{"compound": "Pt2 S1 Se7 Ti2", "space_group": "P3m1, no. 156", "system": "Cl substituting for Se (ClSe) (site 6 of 7), 1/21 substitution", "method": "rVV10", "electronic DOS in a window of about ±0.4 eV centered on the Fermi energy [states/eV per atom]": 0.445}
{"compound": "Au7 Pd3", "space_group": "C2/m, no. 12", "method": "r2SCAN+SOC", "electronic DOS in a window of about ±0.4 eV centered on the Fermi energy [states/eV per atom]": 0.376}
{"compound": "orthorhombic tungsten monophosphide", "system": "Zr substituting for W (ZrW), 1/16 substitution", "method": "TM", "electronic DOS in a window of about ±0.4 eV centered on the Fermi energy [states/eV per atom]": 0.456}
{"compound": "B1 Eu1 Rh3", "space_group": "R-3m, no. 166", "method": "GAM", "electronic DOS in a window of about ±0.4 eV centered on the Fermi energy [states/eV per atom]": 1.935, "spin polarisation of the electronic states near the Fermi level [%]": 67.26, "max. atomic spin moment ms [Bohr magnetons]": 6.563}